Calculated properties

We ran r2SCAN with spin–orbit coupling on NbMnAs (Pnma) and found that its orbital moments (spins along b, Mn) is 0.042 μB and its orbital moments (spins along a, Mn) is 0.039 μB.
We ran HSE06 with spin–orbit coupling on conduction-band electrons in Ba₅Sb₂OSe (P4/mmm) and found that its Seebeck coefficient at 300 K (doping 1e+18 per cm³) is -346 μV/K, its Seebeck coefficient at 300 K (doping 1e+19 per cm³) is -163 μV/K and its Seebeck coefficient at 300 K (doping 1e+20 per cm³) is -46 μV/K.
When Cl(O) in RbH₂PO₂ (Pnma) is calculated with r2SCAN with HSE06 band edges (remark: further charges may be stable), the transition level above valence band (+1/-1) is 3.60 eV and the transition level below conduction band (+1/-1) is 3.18 eV.
When La₃PdCu₃ (Imm2) is calculated with r²SCAN, the plasma frequency is 2.85 eV, the rms Fermi velocity is 3.21 ×10⁵ m/s, the resistivity times mean free path is 21.4 ×10⁻¹⁶ Ω m², the lowest plasma frequency is 1.82 eV, the highest plasma frequency is 3.57 eV and the resistivity times mean free path along best axis is 15.4 ×10⁻¹⁶ Ω m².
When C₁₈H₃₂N₈O₆PtS₄ (P-1) is calculated with r2SCAN+rVV10 shifted to the HSE06 gap, the refractive index at 589 nm is 2.07 and the direct absorption at 589 nm is 32 per μm.
When BiInO3 (Pcca) is calculated with r2SCAN with spin–orbit coupling, the undoped Seebeck coefficient (900 K) is -769 μV/K.
We ran r²SCAN on MnAu₂Zn₃ (Cmmm) and found that its field gradient Vzz (Au) is 8.98 ×10²¹ V/m² and its field gradient's asymmetry (Au) is 0.34.
We ran r2SCAN with spin–orbit coupling on Zr₃Co₈Cu (R3m) and found that its magnetic anisotropy constant is 0.39 MJ/m³, its magnetic anisotropy energy is 0.049 meV per magnetic atom, its magnetic anisotropy field is 1.4 T, its magnetic hardness parameter is 1.01 and its bound on the energy product is 97 kJ/m³.
When Ba₄RhCl₃ (P2/c) is calculated with r2SCAN+rVV10, the volume is 33.8 Å³ per atom.
We ran r2SCAN with spin–orbit coupling on MnRh₂Zn (P4/mmm) and found that its orbital moments (spins along b, Mn) is 0.021 μB, its orbital moments (spins along b, Rh) is -0.009 μB, its orbital moments (spins along c, Mn) is 0.024 μB and its orbital moments (spins along c, Rh) is -0.009 μB.
When delafossite CuFeO₂ (R-3m) is calculated with HSE06+D3, the energy of formation is -1.23 eV per atom. Experiment gives it a formation enthalpy of -127.3 kcal/mol (single crystal, 298 K).
We ran r2SCAN with spin–orbit coupling on AlSiP (R3m) and found that its undoped Seebeck coefficient with scattering by density of states (600 K) is 105 μV/K and its undoped Seebeck coefficient with scattering by density of states (900 K) is 23 μV/K.